compound  case  method  remark  result
Y-doped polar orthorhombic Hf₀.₅Zr₀.₅O₂ (Pca2₁) with Y on 12.5% of cation sites and charge-compensating vacancies on 3.12% of O sites  (001) layer under equibiaxial strain of +2%, one Hf₁₄Zr₁₄Y₄O₆₂ special quasi-random cell, domain-wall-free switching through Pbcm with oxygen displaced across the cation layers  HSE06 on r²SCAN+rVV10 geometries  not checked against measurements  switching barrier 199.7 meV per formula unit
substitutional Zr at the Rh site of the Σ5 (310)[001] symmetric tilt grain boundary in CsCl-type RhAl  0.84 nm² per solute atom  DFT (PBEsol)  not checked against measurements  segregation energy from a substitutional site in bulk RhAl (negative if bound) (most stable site) -2.56 eV
La,Si-codoped m-HfO₂ (P21/c), 12.5% La and 6.25% Si per cation site, compensating V_O on 3.12% of O sites  unstressed, disorder represented by a single Hf₂₆La₄Si₂O₆₂ quasirandom cell  r2SCAN meta-GGA  a more distorted form of the stress-free monoclinic phase is lower  mean static permittivity (at fixed strain) 18.0; lowest principal static permittivity (at fixed strain) 16.1; middle principal static permittivity (at fixed strain) 17.6; highest principal static permittivity (at fixed strain) 20.4
amorphous phase of In-Ga-Zn-O with 2:1:2 cation stoichiometry  O atom (neighbours Zn at 1.95 Å (which has 4 O), Zn at 2.00 Å (4 O), Zn at 2.05 Å (5 O), In at 2.34 Å (5 O); 2.66 Å from the defect) at an O vacancy holding one H (charge -1; as H on metal; the missing O was bonded to 1 In, 1 Ga and 1 Zn; nearest metals Ga at 1.8 Å, Zn at 1.9 Å, Zn at 2.5 Å, In at 2.7 Å and Ga at 3.6 Å)  LAK on r²SCAN geometries  such values missed their lab check; a learned potential made the glass; it may ionize in a larger cell; metals trap two of the electrons, and in HSE06 such forms are almost never as stable as charge +1  quadrupole coupling C_Q of ¹⁷O -2.86 MHz; field-gradient asymmetry η 0.61
amorphous phase of In-Ga-Zn-O with 3:2:1 cation stoichiometry  H atom (of a hydroxyl; nearest O at 0.999 and 1.68 Å; its O has Zn at 2.08 Å (which has 4 O), In at 2.15 Å (6 O), In at 2.32 Å (6 O)) at interstitial H (charge +1; as a hydroxyl; nearest metals In at 2.5 Å, Zn at 2.5 Å, Zn at 2.8 Å, In at 2.9 Å and In at 3.0 Å)  LAK on r²SCAN geometries  such values missed their lab check, which had only other elements; a learned potential made the glass  quadrupole coupling C_Q of ²H 0.199 MHz; field-gradient asymmetry η 0.07
baddeleyite (zirconium(IV) oxide)  defect pair of a gallium-for-zirconium substitution and a silicon-for-zirconium substitution, charge -1, C1 symmetry, local vibrational mode: the 2nd highest of 3  PBEsol at r²SCAN's lattice  its lab check passed, but had no case like this  harmonic wavenumber 839 cm-1
non-crystalline In₂O₃  O atom (bonded to 3 In; to 4 In without the defect; 1.44 Å from the defect) at interstitial H (charge -1; as a hydroxyl; nearest metals In at 2.5 Å, In at 2.7 Å, In at 2.8 Å, In at 2.9 Å and In at 2.9 Å)  r2SCAN meta-GGA  not checked against measurements; a learned potential made the glass; it may ionize in a larger cell; metals trap two of the electrons, and in HSE06 such forms are almost never as stable as charge +1; includes a lasting rearrangement of the glass; without the cell's charged background, about 0.2 eV higher per unit of positive charge; with the core hole its sign may differ  initial-state O 1s binding-energy shift (relative to its element's mean in the defect-free film) -0.29 eV; initial-state O 1s binding-energy shift (relative to the same atom without the defect) -0.04 eV
3C-carborundum  zinc-for-silicon substitution, 3C polytype, charge +1, spin 3/2, about Td symmetry, nucleus: Zn with 4 C at 2.07 Å, part of the defect, 2.07 Å from the atom with the most spin  HSE06 hybrid DFT  the isotropic part lacks core polarization  isotropic ⁶⁷Zn hyperfine coupling a -50.8 MHz; axial ⁶⁷Zn hyperfine coupling b (A∥ = a + 2b) 0.00 MHz